Simulation summary

| Compound | System | Method | Remark | Binding energy to the surface (negative if bound) [eV] |
|---|---|---|---|---|
| Ti(C5Me5)(OMe)3 adsorbed on α-cristobalite SiO2(101) with 4.9 single silanols per nm² | 0.61 intact molecules per nm² | HSE06-D3//r²SCAN+rVV10 | the same calculation in r2SCAN+rVV10 missed its lab check | -1.33 |
| GeCl4 adsorbate on a hydroxylated α-Al2O3(0001) surface with a bridging OH coverage of 15.3 per nm² | 0.73 intact molecules per nm² | r²SCAN+rVV10 | not checked against measurements | -0.49 |
| GeH4 adsorbed on Si(100)-(2×1), with one OH and one H on each dimer, and every OH on the same side of the row | coverage 0.85 per nm², intact | RPBE-D3//r²SCAN+rVV10 | not checked against measurements | -0.21 |
| Zr(NMe2)4 adsorbed on bare monoclinic HfO2(-111) | coverage 0.76 per nm², intact | rev-vdW-DF2//r²SCAN+rVV10 | not checked against measurements | -3.16 |
| BuPO3H2 adsorbed on Ru(0001), with a full layer of H in fcc hollows | 0.63 intact molecules per nm² | r²SCAN+rVV10 | not checked against measurements | -0.83 |
| NH2 on unpassivated, bare Mo(110) | 0.89 intact molecules per nm² | RPA@PBEsol//r²SCAN+rVV10 | not checked against measurements | -3.56 |
| SiH3(NMe2) adsorbed on amorphous Si3N4 with 4.3 NH2 and 4.3 NH per nm² | coverage 0.86 per nm², intact | ωB97M-V//r²SCAN+rVV10 | not checked against measurements; one small patch, and a learned potential made the glass; the surface is metastable, as it has a lower form | -0.64 |
| acetic acid adsorbed on bare monoclinic ZrO2(-111) | 0.75 intact molecules per nm² | RPBE-D3//r²SCAN+rVV10 | at best metastable, as a reacted form is lower in r2SCAN+rVV10 | -0.91 |